Crystal	Case	Functional	Remark	⁶⁹Ga isotropic hyperfine coupling [MHz]	Dipolar hyperfine coupling T(⁶⁹Ga) (A∥ = A_iso + 2T) [MHz]
GaN	lithium-beryllium pair (Li_{Ga}–Be_{i}), charge +1, spin 1/2, about Cs symmetry, nucleus: Ga with 4 N at 1.89 to 2.03 Å and 1 Li at 2.28 Å, 2.03 Å from the atom with the most spin	HSE06 hybrid DFT	the isotropic part lacks core polarization	-91.6	3.94